Within r2SCAN, tetragonal Mg2GeSiAs4 (space group I-4, No. 82) is found to have an a-axis lattice thermal conductivity at 300 K (r2SCAN, phonon BTE) of 16.69 W/mK, a lattice thermal cond. κ_latt ∥ b (T = 300 K, r2SCAN, Boltzmann eq.) of 16.69 W/mK, a κL along c at 300 K (r2SCAN-BTE) of 17.92 W/mK, a Λ50 at 300 K (phonon BTE, r2SCAN) of 235.7 nm, a r2SCAN-BTE orientationally averaged lattice thermal conductivity at 300 K in the isotopically pure limit of 17.40 W/mK and a relative weight of four-phonon processes in the scattering of heat-conducting phonons at 300 K (r2SCAN Boltzmann transport) of 9.7 %.

Within r2SCAN, orthorhombic Rh4SnSb (space group Cmcm, No. 63) is found to have a magnetic moment per atom of 0.0 Bohr magnetons per atom.

BaPd3Sb2 (space group C2/m) was studied in r²SCAN+rVV10, where its ωp,mid/ωp,max (principal values) equals 0.50, its solar absorptivity of a planar surface equals 45 %, its luminous transmittance in daylight (200 nm film) equals 0.00 %, its −ε′/ε″ (555 nm) equals 0.00, its reflectance at 555 nm equals 40 % and its absolute reflectance anisotropy between polarizations at 555 nm equals 8 points.

Within Meep, on r²SCAN with the gap of HSE06, monoclinic Co(SCN)2 (space group C2/m, No. 12) is found to have a wire grid polarizer contrast ratio at 248 nm of 9.6 dB and a wire grid polarizer transmission (248 nm) of 70 %.

Within r²SCAN+rVV10, K2MnSe2 (space group Ibam) is found to have a magnetic moment per atom of 0.0 Bohr magnetons per atom.

The (0 0 1) surface of tetragonal Zr2Zn (space group I4/mmm, No. 139) was studied in r2SCAN, where its surface energy σ equals 1.6 J m⁻².

Within r²SCAN+rVV10, rhombohedral Li2ZrTeO6 (space group R3, No. 146) is found to have an E_form of -2.4 eV per atom.

orthorhombic Y5Si4 (space group Cmce, No. 64) was studied in r2SCAN, where its volume per atom equals 24 Å³/atom.

Within r²SCAN+rVV10, the (1 0 0) surface of orthorhombic Ga2AlN3 (space group Imm2, No. 44) is found to have a surface energy σ of 2.4 J m⁻².

Within r2SCAN, tetragonal ScTiO (space group P4/nmm, No. 129) is found to have an E_form of -2.1 eV per atom.

tetragonal AgZn2BO4 (space group I-42m, No. 121) was studied in HSE06, where its magnetic moment per atom equals 0.0 Bohr magnetons per atom.

Within HSE06, on the structure from r²SCANh, Zn2SnS4 (space group I-42m) is found to have an ε∞ (HSE06) of 5.31.

Within Meep, on r²SCAN+rVV10 with the gap of HSE06, chalcopyrite AgAlSe2 (gap: HSE06, wavelength: 193, period: 100, width: 30, height: 300) (remark: a lower bound) is found to have a wire grid polarizer contrast ratio at 193 nm of 58.4 dB.

The (2 1 1) surface of chalcopyrite BeGeP2 was studied in r2SCAN, where its surface energy σ equals 1.2 J m⁻².

Within PBEsol, the (210) surface of orthorhombic MgGeN2 (space group Pna21) (remark: may be polar) is found to have a surface energy σ of 1.9 J m⁻².

Within r2SCAN, rhombohedral LuBiO3 (space group R3c, No. 161) is found to have an incompressibility of 59 GPa.